HSE run on orthorhombic CsSrMoF6 (#74) finished: calculated Eg = 3.68 eV
r²SCAN+rVV10 run on monoclinic V2Te9 (#15) finished: G-modulus = 9.3 GPa, Young's modulus (Y) = 23.6 GPa, Poisson's ratio σ = 0.28, mass per unit volume = 5.97 g/cm³, inverse volume compressibility = 16.4 GPa, A^U = 2.5
r²SCAN run on orthorhombic HfTiNi (#63) finished: nearest-neighbour bond length d(Hf–Ni) = 2.66 angstrom, nearest-neighbour bond length d(Ti–Ni) = 2.70 angstrom
r²SCAN+U run on monoclinic CsMn4O8 (#12) finished: electron effective mass along the b axis = 1.2 mₑ, electron effective mass along a = 2.6 mₑ
r²SCAN run on rhombohedral MgHfAs2 (#166) finished: D(EF) with spin-orbit interaction = 0.15 per eV per atom
r²SCAN run on La3Al11 (Immm) finished: La 5d PDOS at EF (states/eV/La atom) = 0.31, La 4f PDOS at EF (states/eV/La atom) = 0.088, Al 3p PDOS at EF (states/eV/Al atom) = 0.15
r²SCAN run on tetragonal YNi2Sn2 (#129) finished: D(EF) with spin-orbit interaction = 0.50 per eV per atom
r²SCAN run on monoclinic ScZrGe2 (#13) finished: interband ε2 at 3 eV = 14, interband ε2 at 5 eV = 12
r²SCAN run on cubic Sc3ZrN3 (#217) finished: electric field gradient (EFG) Vzz at scandium nuclei = 1.60 ×10²¹ V/m², EFG asymmetry (Sc) = 0.14, magnitude of CQ(Sc) = 8.50 MHz, highest NQR transition frequency for Sc = 1.82 MHz, electric field gradient (EFG) Vzz at zirconium nuclei = -4.53 ×10²¹ V/m², EFG asymmetry (Zr) = 0.00
r²SCAN run on monoclinic Sc2FeCoGa4 (#6) finished: electric field gradient (EFG) Vzz at iron nuclei = 4.50 ×10²¹ V/m², EFG asymmetry (Fe) = 0.37, electric field gradient (EFG) Vzz at cobalt nuclei = 4.45 ×10²¹ V/m², EFG asymmetry (Co) = 0.33, magnitude of CQ(Co) = 45.2 MHz, highest NQR transition frequency for Co = 9.58 MHz
r²SCAN+rVV10 run on orthorhombic Ba3Pd2Sb3 (#63) finished: mean Bader charge on barium atoms = 1.23 e, mean Bader charge on palladium atoms = -0.74 e, mean Bader charge on antimony atoms = -0.74 e
r²SCAN run on Li6AlSb3 (P21/m) finished: nearest-neighbour bond length d(Al–Sb) = 2.57 angstrom, nearest-neighbour bond length d(Li–Sb) = 2.74 angstrom, shortest Li–Li distance = 2.90 angstrom
r²SCAN run on tetragonal ScRh2Cu (#123) finished: electric field gradient (EFG) Vzz at copper nuclei = -2.28 ×10²¹ V/m², EFG asymmetry (Cu) = 0.00, magnitude of CQ(Cu) = 12.1 MHz, highest NQR transition frequency for Cu = 6.06 MHz
r²SCAN run on YTa2Pd9 (P4/mmm) finished: Drude plasma energy ħΩ_p = 2.24 eV, rms Fermi velocity ⟨v_F²⟩^(1/2) = 1.86 ×10⁵ m/s, electrical resistivity times electron MFP = 21.7 ×10⁻¹⁶ Ω m², ωp,min = 1.73 eV, ωp,max = 2.46 eV, ρλ along the most favorable axis = 18.0 ×10⁻¹⁶ Ω m²
r²SCAN run on NbWSi4 (C2/m) finished: lightness in the CIE L*a*b* color space = 76, colour parameter a* = -5, CIE b* = 0.00, CIELAB chroma C* = 5
r²SCAN run on hexagonal CuAuO2 (#194) finished: interband ε2 at 3 eV = 6.9, interband ε2 at 5 eV = 6.2
r²SCAN shifted to the HSE06 gap run on tetragonal Na10O3Br4 (#139) finished: optical absorption edge at 1 μm⁻¹ (direct transitions only) = 3.43 eV, calculated optical absorption onset relative to Eg = 0.04 eV, optical absorption edge at 10 μm⁻¹ (direct transitions only) = 5.30 eV, direct absorption coefficient at 589 nm = 0.00 per μm, theoretical maximum power conversion efficiency of a 0.5 μm thick solar cell from direct absorption = 1.5 %
r²SCAN run on orthorhombic Ba3Au4In4 (#71) finished: Ba 5d PDOS at EF (states/eV/Ba atom) = 0.66, Au 5d PDOS at EF (states/eV/Au atom) = 0.085, In 5s PDOS at EF (states/eV/In atom) = 0.056, In 5p PDOS at EF (states/eV/In atom) = 0.88
r²SCAN run on hexagonal LaIrIn (#189) finished: bulk modulus K = 102 GPa
r²SCAN+rVV10 run on tetragonal Sr2Sb2Te (#139) finished: D(EF) with spin-orbit interaction = 0.19 per eV per atom
r²SCAN run on orthorhombic RbAg2F3 (#59) finished: ΔEf = -1.72 eV atom⁻¹
r²SCAN run on cubic SrCu5 (#216) finished: real part of the dielectric constant at a wavelength of 633 nm = -5.6, imaginary relative permittivity (2nk) at 633 nm = 13
r²SCAN run on tetragonal Cu2ZnF8 (#124) finished: mass per unit volume = 4.42 g/cm³
r²SCAN+rVV10 run on monoclinic SrCa5Bi6 (#10) finished: cell volume per atom = 31.1 Å^3/atom